trigonal InGa2AsSb2 (space group P3m1), -3.6% equibiaxial strain in (0001); r2SCAN; lattice parameter along the a axis: 4.177 Å; c-axis lattice parameter: 10.87 Å; density: 5.789 g/cm³; mean NN distance: 2.583 Å; shortest As–X distance (X in the first shell): 2.526 Å; first-shell As bond distance (max.): 2.629 Å
rhombohedral yttrium orthoscandate (YScO3) (space group R3c); PET-OMAD-S (machine-learned potential); Hill-averaged shear modulus G_H: 72.94 GPa; aggregate Young's modulus Y (VRH): 188.4 GPa; second-order elastic constant C11: 292.0 GPa; second-order elastic constant C12: 141.3 GPa; second-order elastic constant C13: 92.98 GPa; second-order elastic constant C33: 178.1 GPa